Simulation summary

We ran ωB97M-V//PBE0-D3(BJ) on the gas-phase reaction AsMe2(NHtBu) → AsMe2 + NHtBu (remark: not checked against measurements) and found that its bond dissociation enthalpy at 298 K is 264.9 kJ/mol, its Gibbs energy of reaction at 298 K and 1 bar is 208 kJ/mol, its Gibbs energy of reaction at 500 K and 1 bar is 168 kJ/mol and its Gibbs energy of reaction at 700 K and 1 bar is 128 kJ/mol. We ran ωB97X-D3(BJ) on the vapor-phase oxidative addition (OA) step Ni(PF3)3 + SiH2Cl2 → Ni(SiH2Cl)Cl(PF3)3 (remark: a species has a lower, rearranged form) and found that its Hirshfeld charge on the Ni in the product is -0.20 e. We ran LAK on r²SCAN geometries on an In atom (bonded to 5 O; to 6 O without the defect; 3.77 Å from the defect) at an O vacancy holding two H (charge +2; as one H on metal and a hydroxyl; the missing O was bonded to 2 In, 1 Ga and 1 Zn; nearest metals Ga at 1.9 Å, Zn at 2.1 Å, In at 2.3 Å, In at 2.5 Å and Zn at 3.3 Å) in amorphous InGaZnO4 (cooled at 3 K/ps) (remark: such values missed their lab check, which had only other elements; a learned potential made the glass) and found that its quadrupole coupling C_Q of ¹¹⁵In is 305 MHz. We ran r²SCAN+rVV10 on a polar o-phase (Pca21) Hf0.5Zr0.5O2 (111) film with 5 layers of metal ions and vacuum on both sides (polar axis along c, alternating Hf and Zr planes, 4 HF adsorbed per 45 Å² surface cell on each side) (remark: not checked against measurements) and found that its mean cation Bader charge in cation layer 1 (counted from the polarization's positive face) is 2.70 e, its mean cation Bader charge in cation layer 2 (counted from the polarization's positive face) is 2.67 e, its mean cation Bader charge in cation layer 3 (counted from the polarization's positive face) is 2.68 e, its mean cation Bader charge in cation layer 4 (counted from the polarization's positive face) is 2.67 e and its mean cation Bader charge in cation layer 5 (counted from the polarization's positive face) is 2.72 e. We ran ωB97M-V//ωB97X-D3(BJ) on the gas-phase dissociative electron attachment e⁻ + FeMe → Fe⁻ + CH3 (remark: not checked against measurements) and found that its thermochemical threshold energy at 0 K is 1.79 eV. We ran LAK on r²SCAN geometries on an In atom (with a share of the trapped electrons; neighbours O at 2.06, 2.14 and 2.19 Å; nearest metal In at 3.07 Å; 3.76 Å from the defect) at interstitial H (charge -1; as a hydroxyl; nearest metals In at 2.6 Å, In at 2.7 Å, In at 2.7 Å, In at 2.8 Å and In at 2.9 Å) in amorphous In-Ga-Zn-O (In:Ga:Zn = 10:1:1) (remark: such values missed their lab check, which had only other elements; a learned potential made the glass; it may ionize in a larger cell; metals trap two of the electrons, and in HSE06 such forms are almost never as stable as charge +1) and found that its quadrupole coupling C_Q of ¹¹⁵In is -195 MHz and its field-gradient asymmetry η is 0.52. We ran PBEsol on r²SCAN geometries on a molybdenum dopant on an aluminum site (MoAl) in CuAl2 (copper dialuminide) (I4/mcm) (remark: not checked against measurements) and found that its solution energy (against bulk Mo and bulk Al) is 0.87 eV. When the aqueous cleavage of the Si-C bond of Si(OSiH3)3-CH3 (a cluster model of a low-k organosilicate) by HF2⁻ (3 further explicit waters, etchant at 1 mol/L, associative path) is calculated with ωB97M-V/SMD//B3LYP-D4 (remark: this method missed its lab check), the Gibbs energy of the reactant complex relative to the separated reactants (25 °C) is 32.7 kJ/mol, the Gibbs energy of the first transition state relative to the separated reactants (Si-F forms, 25 °C) is 59.7 kJ/mol, the Gibbs energy of the intermediate relative to the separated reactants (adduct, 25 °C) is 49.8 kJ/mol, the Gibbs energy of the second transition state relative to the separated reactants (Si-C breaks and H transfer, 25 °C) is 159.4 kJ/mol and the Gibbs energy of the product complex relative to the separated reactants (25 °C) is -90.4 kJ/mol. When reacted MoCl5 (split into Cl4Mo (on Ni and Si) and Cl (on Si)) on bare NiSi(010), in the setting Pnma, whose b is the shortest axis (coverage 0.89 per nm²) is calculated with r²SCAN on r²SCAN+rVV10 geometries (remark: the thin slab distorts; the surface is metastable, as it has a lower form; other products may be lower), the work function with the adsorbate is 4.95 eV. We ran DD-RSH-CAM on a molybdenum dopant on a silicon site (MoSi) in 4H-carborundum (site 2a, first coordination shell 4 × C, average site–C distance 1.88 Å) and found that its highest stable charge is 2 e and its lowest stable charge is -1 e. We ran r²SCAN+rVV10 on the ligand transfer F* + Hacac → acac* + HF, which hands acac to a top Al atom (originally bonded to 3 O and 3 F) on fluorinated α-Al2O3(0001), with 15.3 F per nm² (1.37 nm² cell) (remark: this method missed its lab check on barriers; a higher saddle may lie on the way; a lower path may exist; a surface atom is also pulled from its site; the saddle may be that of another motion) and found that its activation barrier (from the adsorbed state) is 2.04 eV, its transition-state energy (relative to the separated reactants) is 1.57 eV and its reverse barrier (from the adsorbed products) is 0.00 eV. We ran GGA-PBEsol on Re impurity at the Σ7 (21-30)[0001] symmetric tilt grain boundary in hexagonal close-packed Ru (solute coverage of one atom per 0.61 nm²) (remark: the same calculation in r2SCAN missed its lab check) and found that its segregation energy from a substitutional site in bulk Ru (negative if bound) (most stable site) is -0.17 eV. When the P-4m2 phase of Si3Ge with 1.5×10²¹ phosphorus atoms per cubic centimeter filling 12.5% of the germanium lattice positions (non-SOC calculation, ordered alloy host at its undoped r2SCAN lattice constants, periodic neutral impurity array) is calculated with TASK on r²SCAN geometries (remark: the same calculation in HSE06 missed its lab check), the calculated change in the band gap (undoped host with as many electrons in jellium) is -0.044 eV. We ran LC-ωPBE-D3(BJ)/SMD//B3LYP-D4 on the aqueous cleavage of the Si-O bond of SiH3-OSiH3 (a cluster model of hydrogen silsesquioxane) by water (helped by H3PO4) (3 further explicit waters, etchant at 1 mol/L, direct path with no adduct) (remark: this method missed its lab check) and found that its Gibbs energy barrier at 25 °C (largest rise from the reactants or any minimum reached first) is 71.3 kJ/mol and its log10 of the Eyring rate per bond in s⁻¹ (25 °C, 1 mol/L of etchant) is 0.3. When HfO2 with the monoclinic P21/c structure and dual cation substitution by La (12.5%) and Ta (12.5%) (σ = 0, single SQS configuration, Hf24La4Ta4O64) is calculated with r²SCAN+rVV10, the density is 9.699 g/cm³ and the effective polar phonon frequency is 316 cm-1. When the aqueous cleavage of the Hf-O bond of Hf(OH)3-OHf(OH)3 (a cluster model of HfO2) by acid hydrolysis with H3O⁺ (3 further explicit waters, etchant at 1 mol/L, hydrolysis) is calculated with LC-ωPBE-D3(BJ)/SMD//B3LYP-D4 (remark: this method missed its lab check; includes the metal's uptake of water; the metal may hold too few waters; forms with a further bridge, which can be much lower, were left out), the Gibbs energy of the reactant complex relative to the separated reactants (25 °C) is -133.4 kJ/mol, the Gibbs energy of the transition state relative to the separated reactants (Hf-O breaks, 25 °C) is -65.8 kJ/mol and the Gibbs energy of the product complex relative to the separated reactants (25 °C) is -86.9 kJ/mol. When the pre-reaction complex of the gas-phase silylation RhCl(CO)2 + SiH4 → Rh(SiH3)(CO)2 + HCl (singlet spin state) is calculated with ωB97M-V//ωB97X-D3(BJ) (remark: not checked against measurements), the enthalpy at 298 K relative to the separated reactants is -76.8 kJ/mol. We ran ωB97X-D3(BJ) on gaseous MoOClBr (name: bromochlorooxomolybdenum) and found that its Hirshfeld spin population on the Cl atom is 0.10 and its Hirshfeld spin population on the Br atom is 0.10. We ran r²SCAN+rVV10 on zinc-blende-type Al0.67Sc0.33N alloyed with Lu at a cation fraction of 16.7% (σ = 0, single SQS configuration, Al24Sc16Lu8N48) and found that its effective coordination number of Al is 4.0, its mean bond length of Al is 1.926 Å, its effective coordination number of Sc is 4.0, its mean bond length of Sc is 2.084 Å, its effective coordination number of Lu is 4.0 and its mean bond length of Lu is 2.160 Å. We ran ωB97M-V//r²SCAN+rVV10 on an inhibitor layer of (3-aminopropyl)triethoxysilane (bound by APTES + H* → SiC7H18NO2* + C2H6O) on SiOCH, modeled as methylated amorphous SiO2 with 2.8 Si-CH3 and 1.4 OH per nm² (1.45 nm² supercell) (remark: r2SCAN+rVV10 missed its lab check on layers' densities and losses; another form might fill its gaps; one patch of a glass that a learned potential made; the slab may have a lower form; this layer may not form) and found that its saturation coverage (until sites run out or further molecules gain over 0.6 eV less than the first) is 0.7 molecules per nm². When a free-standing (112) film of 8 cation layers cut from tetragonal (P42/nmc) HfO2 (indexed on a 3.6 × 3.6 × 5.2 Å cell, with 1 × (O replaced by NH) on each face per 36 Å² cell) is calculated with one-shot HSE06 on r²SCAN+rVV10 orbitals and geometries (remark: not checked against measurements; it may have no barrier to the lower form; sensitive to the arrangement of H; only metastable), the change in ionisation energy from the bare film (from the bulk band edge, mean of both faces) is 1.10 eV. When the 10 O atoms (those within 4 Å of the defect) at interstitial H (charge -1; as H on metal; nearest metals Zn at 1.7 Å, Zn at 1.7 Å, In at 2.5 Å, Ga at 3.0 Å and Zn at 3.2 Å) in amorphous In-Ga-Zn-O (In:Ga:Zn = 2:1:1) is calculated with r²SCAN (remark: not checked against measurements; a learned potential made the glass; usually not the lowest form at this charge; without the cell's charged background, about 0.2 eV higher per unit of positive charge), the mean initial-state O 1s binding-energy shift (relative to the same atoms without the defect) is -0.18 eV. When oxygen-deficient tetragonal Hf0.5Zr0.5O2 (P42/nmc), 3.12% of O sites vacant with no charge compensation (on a (111) polar-phase template at 0% epitaxial strain, in its own energetically favored orientation, one Hf16Zr16O62 quasirandom configuration) is calculated with LDA (remark: not checked against measurements), the shortest edge of the pseudocubic cell is 5.012 Å, the middle edge of the pseudocubic cell is 5.012 Å and the longest edge of the pseudocubic cell is 5.113 Å. When Fe adatom on free-standing 1H-MoS2 monolayer with a θ = 21.8° 5-7 tilt GB featuring Mo-Mo bonds (at its adsorption site) is calculated with r²SCAN+rVV10, the Bader charge of Fe is 0.55 e, the Hirshfeld moment of Fe is 2.80 μB, the net spin moment is 4 μB, the shortest Fe-S distance is 2.25 Å and the shortest Fe-Mo distance is 2.47 Å.